- 2L α-In$_{2}$Se$_{3}$ (AcBbA/BcCaB, tetrahedral sides inward), under -1% biaxial strain, stacking listed bottom to top, anions in uppercase: DFT-LDA (remark: not checked against measurements; a layer's own planes slip at some shifts, so it may keep its form only by symmetry) valence band edge referenced to the upper vacuum level -6.410 eV, conduction band minimum relative to the top vacuum level -5.928 eV
- 4-layer stack of InSe in AbbA BccB CbbC BaaB stacking, stacking order: bottom → top, anions: uppercase: r²SCAN+rVV10 (remark: not checked against measurements) valence band maximum with respect to the top-side vacuum level, at 0.11 of the Γ→K distance -5.732 eV, VBM weight on layer 1 from the bottom 16 %, VBM weight on layer 2 from the bottom 34 %, VBM weight on layer 3 from the bottom 35 %, VBM weight on layer 4 from the bottom 15 %, vacuum-aligned CBM at the Gamma point (top-side vacuum reference) -4.547 eV
- AbA-BcB-CaC-AbA-BcB-CaC stacked 6-layer MoS$_{2}$, stacking order: bottom → top, anions: uppercase: DFT-LDA (remark: not checked against measurements) valence band edge referenced to the upper vacuum level -5.533 eV, conduction band minimum relative to the top vacuum level -4.889 eV
- 5-layer stack of BN in Ab Bc Ab Bc Ab stacking, stacking order: bottom → top, anions: uppercase: optB86b-vdW (remark: not checked against measurements) valence band edge referenced to the upper vacuum level -6.006 eV, conduction band minimum relative to the top vacuum level -1.696 eV
- bilayer of GaSe-type Ga2SSe (Se-Ga-Ga-S from the bottom) on H-MoTe2 in AbA CaaC stacking, anion positions in capital letters, lowest plane first, strained to remove the lattice mismatch: r²SCAN+rVV10 (remark: not checked against measurements) valence band maximum at the K point with respect to the top-surface vacuum level -5.291 eV, VBM weight on layer 1 from the bottom 100 %, VBM weight on layer 2 from the bottom 0.00 %, conduction band edge at K with respect to the vacuum level above the slab -4.260 eV, layer-resolved CBM weight (layer 1, numbered bottom to top) 100 %, layer-resolved CBM weight (layer 2, numbered bottom to top) 0.00 %
- heterobilayer with BN on top of polar CuBiP$_{2}$Se$_{6}$, cells: √7×√7 on 1×1, rotation: 19°, strained to fit: polar layer, its dipole: toward BN, its contact side: with Cu: HSE06 on r²SCAN+rVV10 geometries (remark: not checked against measurements) valence band maximum relative to the vacuum above (at 0.50 of the way from Γ to M in the supercell's folded zone) -5.924 eV, VBM weight on layer 1 from the bottom 100 %, VBM weight on layer 2 from the bottom 0.00 %, vacuum-aligned CBM (top-surface vacuum, supercell Γ) -3.729 eV, layer-resolved CBM weight (layer 1, numbered bottom to top) 100 %, layer-resolved CBM weight (layer 2, numbered bottom to top) 0.00 %
- three-layer MoS$_{2}$/WS$_{2}$/MoS$_{2}$ vdW heterostack with stacking order AbA-BcB-CbC (lowest layer first), anion positions in capital letters, lowest plane first, strained to remove the lattice mismatch: r²SCAN+rVV10 (remark: not checked against measurements) VBM at Γ relative to the vacuum level above -5.496 eV, VBM weight on layer 1 from the bottom 16 %, VBM weight on layer 2 from the bottom 66 %, VBM weight on layer 3 from the bottom 18 %, conduction band edge at K with respect to the vacuum level above the slab -4.441 eV, layer-resolved CBM weight (layer 1, numbered bottom to top) 100 %
- parallel bilayer SnS$_{2}$ with AbC BcA stacking, stacking order: bottom → top, anions: uppercase: rev-vdW-DF2 (remark: not checked against measurements) valence band edge referenced to the upper vacuum level -6.908 eV, conduction band minimum relative to the top vacuum level -5.666 eV
- a parallel bilayer of WS2 in AbA BcB stacking, under a vertical pressure of 2 GPa, sites lettered from the bottom, anions in capitals: rev-vdW-DF2 with spin-orbit coupling (remark: not checked against measurements) VBM at Γ relative to the vacuum level above -5.451 eV, VBM weight on layer 1 from the bottom 46 %, VBM weight on layer 2 from the bottom 54 %, E$_{C}$ − E$_{vac}$,top at 0.53 of the Γ→K path -4.319 eV, layer-resolved CBM weight (layer 1, numbered bottom to top) 66 %, layer-resolved CBM weight (layer 2, numbered bottom to top) 34 %
- AbA-BcB-CbC-BcB-stacked 4-layer WSe$_{2}$, stacking order: bottom → top, anions: uppercase: optB86b-vdW (remark: not checked against measurements) valence band edge referenced to the upper vacuum level -5.075 eV, conduction band minimum relative to the top vacuum level -3.973 eV
- α-In$_{2}$Se$_{3}$-structured bilayer In$_{2}$S$_{3}$ with cation coordination 4-6-6-4 and site sequence AbBcA BaCcB from bottom to top, stacking order: bottom → top, anions: uppercase: optB86b-vdW (remark: not checked against measurements; a layer's own planes slip at some shifts, so it may keep its form only by symmetry) valence band edge referenced to the upper vacuum level -5.605 eV, conduction band minimum relative to the top vacuum level -4.661 eV
- bilayer of α-In2Se3-type Ga2S3 (fourfold side down) in AbBcA BaAcB stacking, stacking order: bottom → top, anions: uppercase: HSE06 on r²SCAN+rVV10 geometries (remark: not checked against measurements) valence band edge relative to the vacuum level above the top surface (at 0.31 of the distance from Γ to M) -7.507 eV, VBM weight on layer 1 from the bottom 0.00 %, VBM weight on layer 2 from the bottom 100 %, CBM at M vs. vacuum (top surface) -6.382 eV, layer-resolved CBM weight (layer 1, numbered bottom to top) 99 %, layer-resolved CBM weight (layer 2, numbered bottom to top) 1 %